DFT results

Formula & Symmetry & System & Functional & Energy relative to the unstrained cell [meV/atom] & Mean in-plane stress, positive in tension [GPa] \\
\hline
NbMoTiVSi4 & Pmm2, no. 25 & +2.4% (010) biaxial strain, out-of-plane dimension fixed & PET-MAD-S 1.6 (machine-learned potential) & 15.92 & 6.661 \\